WBe22 (Fd-3m): calculated and measured properties

Density
- experiment: 3.23 g/cm³ (cubic, theoretical density)
- calculated, r2SCAN: 3.29 g/cm³

Band gap
- experiment: 0 eV (cubic, like Be22Re, a metal, no gap)
- calculated, r2SCAN: 0.00 eV